Simulation summary

Crystal, Space group, System, Method, E_vac − EF [eV]
NbZrGe, Pnma, (112) surface plane, r2SCAN, 3.94
RhTh, Pm-3m, (211) surface plane, r²SCAN+rVV10, 3.18
NbSeS, P6_3/mmc, (0001) surface plane, PBE, 5.62
CsCo2P2, I4/mmm, "(001) surface, no spin", r²SCAN+rVV10, 1.71
LaScSi, P4/nmm, (001) surface, r2SCAN, 2.41
Tl2AcBa, Fm-3m, (211) surface plane, r²SCAN+rVV10, 2.82
Re2BaSi2, I4/mmm, (001) surface plane, r2SCAN, 1.13
V2CN, P6_3/mmc, (10-10) surface plane, r²SCAN+rVV10, 4.54
Ag10CdSb, C2/m, (001) surface, r2SCAN, 4.27
OsN2, Pnnm, (121) surface, r2SCAN, 4.87
AuYSi, P6_3/mmc, (10-12) surface plane, r2SCAN, 3.98
ScBaGe, P4/nmm, (001) surface plane, PBE, 2.09
PdTh, Pnma, (001) surface plane, r²SCAN+rVV10, 3.21
B2 RuZr, Pm-3m, (110) surface plane, r²SCAN+rVV10, 4.29
AuReHf2, Fm-3m, (331) surface plane, r²SCAN+rVV10, 4.16
AuMg2, Pnma, (012) surface plane, r2SCAN, 3.69
Hf3P2, Pnma, (001) surface, r2SCAN, 3.71
delta-Ni3Nb, -, "(010) surface plane, spin-restricted", PBE, 4.73
Yb3GeO, Pnma, (010) surface plane, r²SCAN+rVV10, 2.82
VMn, Pm-3m, (211) surface, r2SCAN, 3.93
ScPt2Al, Fm-3m, (111) surface, r2SCAN, 4.62
Cu2CsSe2, I4/mmm, (103) surface plane, PBE, 4.04
BaAuSn, Imm2, (110) surface, r2SCAN, 2.54
AuMg3, P6_3/mmc, (11-20) surface plane, r2SCAN, 3.98
InMg2, P-62m, (10-10) surface plane, r2SCAN, 3.93
AuLa, Fm-3m, (110) surface plane, PBE, 3.16
AuNa2, I4/mcm, (101) surface plane, PBE, 2.86
Al2Hf2MgLi, P-4m2, (111) surface plane, PBE, 3.99
AuCa, I4_1/amd, (001) surface plane, PBE, 2.70
LiO, Fm-3m, (100) surface plane, PBE, 6.50
NiBaGe2, Cmcm, "(110) surface plane, spin-restricted", r2SCAN, 2.33
IrMgLa2, Fm-3m, (311) surface plane, PBE, 2.69